Computed values

Formula; Theory; Minimum Ca-C distance to the leaving ligand in the reactant [Å]; Longest Ca-C bond length to the leaving ligand in the reactant [Å]; Total Wiberg-Mayer bond order to the leaving ligand; Bader charge of the leaving ligand in the reactant [e]; Vertical electronic dissociation energy (unrelaxed fragments) [kJ/mol]
gas-phase reaction Ca(EtCp)2 → Ca(EtCp) + EtCp; PBE0-D3(BJ); 2.603; 2.618; 0.37; -0.75; 407